DFT results

1. O1-NiO₂ (space group No. 164): r²SCAN+rVV10 calculated band gap 1.15 eV
2. BaSrIn2P2 (space group P-3m1): RPA@r²SCAN formation energy -0.74 eV per atom
3. CsRbMnCl₄Br₂ (space group No. 119): r2SCAN meta-GGA electron effective mass 0.82 electron masses
4. Hf2MnS4 (space group C2/m): DFT (PBEsol) volume 17.9 Å³ per atom
5. InB₃SbAs₃ (space group No. 1): PET-OMat-S (machine-learned potential) elastic Debye temperature 395.2 K
6. Te₂O₂SeS (space group No. 6), (001) in-plane biaxial strain of +2%: TASK onset of strong absorption (10 per μm) 3.136 eV, reflectance at 589 nm 24.79 %, refractive index at 589 nm 2.983, extinction coefficient at 589 nm 0.005, refractive index at 193 nm 1.343, extinction coefficient at 193 nm 1.857
7. CeNiMg₃Al (space group No. 63): MACE-MPA-0 (machine-learned potential) bulk modulus 46 GPa
8. LaNa2BiS4 (space group P-1), -3% uniaxial strain along [001], other dimensions held: r2SCAN meta-GGA calculated smallest direct gap 3.014 eV
9. LiCoC2O6 (space group R-3): rMS-RPBEl electron effective mass 3.60 electron masses
10. HfIr5Cd4 (space group P4/mmm): r2SCAN meta-GGA calculated band gap 0.00 eV
11. Ta6V2Pd (space group Immm): r2SCAN meta-GGA density of states within about 0.2 eV of the Fermi level 0.831 states/eV per atom
12. ZrTi₂NbN₄ (space group No. 160): TPSS density of states within about 0.2 eV of the Fermi level 0.438 states/eV per atom
13. Sr₄HgPb₂ (space group No. 166): r2SCAN meta-GGA calculated band gap 0.30 eV
14. AgCoNi₂ (space group No. 44): PET-OMat-S (machine-learned potential) volume 12.6 Å³ per atom
15. YHCl₂ (space group No. 194), under uniaxial strain of +1% in the [1-100] direction: DFT-LDA hole mass (harmonic mean over directions) 1.652 m_e
16. Rb₅AuO₂Se (space group No. 123): DFT (PBEsol) formation energy -1.05 eV per atom